Simulation summary

[r²SCAN] Li8GeO6 [No. 5]: conduction-band effective mass = 0.69 m0
[r²SCAN] Li3AuSe2 [No. 72]: conduction-band effective mass = 0.46 m0
[r²SCAN+rVV10] PbBI5 [No. 85]: conduction-band effective mass = 0.31 m0
[r²SCAN+rVV10] Cd2TeI2 [No. 119]: conduction-band effective mass = 0.21 m0
[r²SCAN] Rb2InCrBr6 [P-1]: conduction-band effective mass = 3.59 m0
[r²SCAN] NbS2Cl2 [No. 12]: conduction-band effective mass = 1.90 m0
[r²SCAN+rVV10] BaGa2Te4 [No. 82]: conduction-band effective mass = 0.97 m0
[r²SCAN] Li5Al3Si2P2 [No. 119]: conduction-band effective mass = 0.31 m0
[r²SCAN] delafossite AgFeO2 [No. 166]: conduction-band effective mass = 1.51 m0
[r²SCAN] Ag2PdO2 [No. 71]: conduction-band effective mass = 0.56 m0
[r²SCAN+rVV10] NaTh2As3 [No. 71]: conduction-band effective mass = 0.34 m0
[r²SCAN] MgSnSb2Br4 [No. 156]: conduction-band effective mass = 0.72 m0
[r²SCAN+rVV10] Cd5In2Te8 [No. 119]: conduction-band effective mass = 0.15 m0
[r²SCAN+rVV10] HgNbO3 [No. 147]: conduction-band effective mass = 1.04 m0
[HSE06 with spin-orbit coupling where it matters] MgGe2As2S2 [No. 166]: conduction-band effective mass = 0.31 m0
[r²SCAN+rVV10] RbMnAs [No. 129]: conduction-band effective mass = 0.31 m0